The N_i-O_i defect pair in cubic Cu in Fm-3m, cubic (separated by 3.71 Å, 1 host atom adjacent to both, 6 Cu around N, 6 Cu around O, 108-site supercell) was studied in r2SCAN meta-GGA, where its change in total relaxation volume on association of the two defects equals 0.3 Å^3, its largest shift in position of any host atom equals 0.24 Å, its QTAIM atomic charge q(N) equals -1.20 e, its shortest N-Cu interatomic distance equals 1.84 Å, its QTAIM atomic charge q(O) equals -1.14 e and its shortest O-Cu interatomic distance equals 1.87 Å.